Simulation summary

We ran mTASK on rhombohedral Al1 Te1 (R-3m) ((0001)-plane biaxial strain: -1.5%) and found that its calculated smallest direct gap is 3.540 eV. When tetragonal ordered Ga0.6Al0.4Sb (I-4m2) is calculated with HSE06, the calculated smallest direct gap is 1.118 eV. Measurements on Ga0.6Al0.4Sb (alloy, F-43m) find a band gap of 1.16 eV (300 K, cast ingot, p-type 8.6e17 to 2.8e18 cm-3, optical). When monoclinic Al4 O7 Sr1 (C2/c) (uniaxial strain ε = -1% along [010]) is calculated with HSE06, the calculated smallest direct gap is 5.609 eV. When Al4 O7 Sr1 (C2/c) is measured, the optical gap is 5.11 eV (powder, doped with 15% Dy3+, combustion synthesis, UV absorption). When orthorhombic ordered CdBeS0.5Se1.5 (Amm2) is calculated with r2SCAN+D3(BJ), the calculated smallest direct gap is 2.016 eV.